First-principles data

Crystal  Space group  Functional  Remark  Result
rhombohedral AuCs3SSe  R3c, rhombohedral  TPSSh  -  theoretical bandgap energy 2.99 eV
tetragonal PdTa2  P4/nmm, tetragonal  HSEsol+SOC  -  mean atomic volume 16.5 A^3/atom
Fr2Cd2BrCl5  Amm2  r2SCAN+rVV10  -  mean atomic volume 30.9 A^3/atom
trigonal CsF6KP  P3m1, trigonal  r2SCAN meta-GGA  doubtful: it relaxed to a cell whose proportions differ from the given one's by over 8%  D(E) averaged from about 0.2 eV below to about 0.2 eV above EF 0.441 states/eV per atom
tetragonal Au5SbZr  P4/mmm, tetragonal  mBEEF  -  D(E) averaged from about 0.2 eV below to about 0.2 eV above EF 0.508 states/eV per atom
monoclinic InLuSe2  Cm, monoclinic  DFT (PBEsol)  doubtful: it relaxed to a cell whose proportions differ from the given one's by over 8%  lowest zone-center optical phonon frequency (negative if imaginary) 45.70 1/cm
tetragonal GaLiS4Zn2  I-42m, tetragonal  optB88-vdW  -  hole eff. mass (directional harmonic avg.) 0.536 m₀; Hill-averaged shear modulus GH 28.14 GPa; VRH Young's modulus 72.81 GPa; C11 84.32 GPa; C12 48.50 GPa
In2PAs  C2/m  DFT (PBEsol)  -  mean atomic volume 21.4 A^3/atom